Simulation summary

Formula, Symmetry, System, Method, Change in cell volume [%]
tetragonal ZnNb2Se6, "P42/mnm, #136", at 2 GPa, DFT-PBE, -2.724
hexagonal WMoS2Te2, "P-6m2, #187", at 4 GPa, PBE+D3(BJ), -5.888
rhombohedral AlH3, "R-3c, #167", at 4.5 GPa, DFT-PBE, -11.33
tetragonal Li3SeS2, "P4/mmm, #123", at 20 GPa, DFT-PBE, -22.20
tetragonal CoNi3Al4, "P4/mmm, #123", at 6 GPa, DFT-PBEsol, -3.104
trigonal LaLuO3, "P-3m1, #164", at 1.5 GPa, DFT-PBE, -1.150
trigonal PbSi7C8, "P3m1, #156", at 8 GPa, DFT (LDA), -3.555
anti-ThCr2Si2-type Er2BiO2, -, at 4 GPa, DFT-PBEsol, -5.524
hexagonal TaReSe4, "P-6m2, #187", at 0.5 GPa, PBE+D3(BJ), -1.063
Sn2Si3C4Ge, R3m, at 3 GPa, rev-vdW-DF2, -3.118
trigonal RuIrCo, "P3m1, #156", at 6 GPa, DFT-PBEsol, -1.848
In4C2Ge, R3m, at 4 GPa, rev-vdW-DF2, -6.979